DFT results

Task: estimate the GGA-PBEsol result for triclinic PbCd$_2$ZnSe$_4$ in P1.
Answer: formation energy from the elements -0.49 eV/atom

Q: What does r²SCAN give for hexagonal NbNi$_6$Ge$_6$ in P6/mmm?
A: The formation energy from the elements is -0.26 eV/atom.

Q: What does vdW-DF-C09 give for InC4O2F2 in P-1 (remark: doubtful: it includes the strain energy of another functional's geometry)?
A: The formation energy from the elements is -0.78 eV/atom.

Task: estimate the MACE-MPA-0 (machine-learned potential) result for orthorhombic zirconia (ZrO$_2$) in Pbca.
Answer: formation energy from the elements -3.49 eV/atom
As measured, ZrO2 (monoclinic, P21/c) has a formation enthalpy of -1094.3 kJ/mol (298 K).

Task: estimate the MS-B86bl result for cubic perovskite BaNbO3 in Pm-3m.
Answer: formation energy from the elements -2.75 eV/atom

Task: estimate the r²SCAN result for hexagonal Zr$_2$NiSbP in P6$_3$/mmc.
Answer: formation energy from the elements -1.01 eV/atom

Q: What does GAM give for monoclinic MnWCo$_3$ in Cc (remark: doubtful: it includes the strain energy of another functional's geometry)?
A: The formation energy from the elements is 0.30 eV/atom.

Task: estimate the MS2 result for rhombohedral TlAgMnSnCl$_6$ in R3 (remark: doubtful: it includes the strain energy of another functional's geometry).
Answer: formation energy from the elements -0.93 eV/atom